Y2BiAs (P4/mmm, No. 123); LAK (remark: doubtful: it includes the strain energy of another functional's geometry); energy of mixing ΔE_mix (reference states: YAs and YBi, both in space group Fm-3m): 102.1 meV/atom